First-principles data

crystal & space group & case & method & elastic strain energy [meV per atom] & shear stress component [GPa] \\
\hline
CdBeZn$_2$S$_4$ & P3m1, no. 156 & shear strain of +4.5% between the [1-100] and [0001] directions & r2SCAN & 3.139 & 1.136 \\